Computed values

formula  space group  method  plasma frequency [eV]  rms Fermi velocity [×10⁵ m/s]  resistivity times mean free path [×10⁻¹⁶ Ω m²]  lowest plasma frequency [eV]  highest plasma frequency [eV]  resistivity times mean free path along best axis [×10⁻¹⁶ Ω m²]
intermetallic BaInBi3  Pmn2_1  r²SCAN+rVV10  3.24  5.56  27.6  2.78  3.46  23.5
nickel gallium germanide Ni4GaGe3  Cm  r2SCAN meta-GGA  4.96  5.35  11.4  3.75  6.41  7.85
cesium indium zirconium chloride CsIn2ZrCl8  P-1  r²SCAN+rVV10  1.19  2.63  92.3  0.13  1.84  38.3
Sc3Zr3NiTe2  P-62m  r2SCAN meta-GGA  2.89  2.90  18.2  1.93  4.20  8.77
La2TiPt3Ge4  P-4m2  r2SCAN meta-GGA  3.05  3.97  25.3  1.06  3.66  18.4
Ta4Al5  I4/mmm  r2SCAN meta-GGA  4.01  5.36  17.5  3.46  4.94  12.2
Tl3MnO6  R-3  r2SCAN meta-GGA  1.91  3.28  50.6  1.74  1.99  46.1
lithium silver rhodium chloride LiAgRhCl6  P-31c  r2SCAN meta-GGA  0.98  1.42  80.9  0.84  1.20  54.0